Computed values

Task: estimate the LAK on r²SCAN geometries result for an O atom (bonded to 1 In, 1 Ga and 2 Zn at 1.89 to 2.13 Å) in low-density amorphous InGaZnO₄ (4.75 g/cm³) (sample 1, generated by quenching, no defect introduced) (remark: such values missed their lab check; a learned potential made the glass).
Answer: quadrupole coupling C_Q of ¹⁷O 3.07 MHz

Q: What does RPBE//r²SCAN+rVV10 give for the etch step (*O)2(*S)SiF + CH3F(g) → (*O)2SiF2 + *S(CH3) (CH3F breaking the Si-S back bond; S in place of one of the site's O neighbours) on OH-terminated SiO₂(101) (α-cristobalite, single silanols, 4.9 OH nm⁻²) (in-plane cell area of 1.63 nm²) (remark: not checked against measurements)?
A: The adsorption energy before reaction (negative if bound) is -0.03 eV and the reaction energy (from the separated reactants to the product, at the best site found) is 0.35 eV.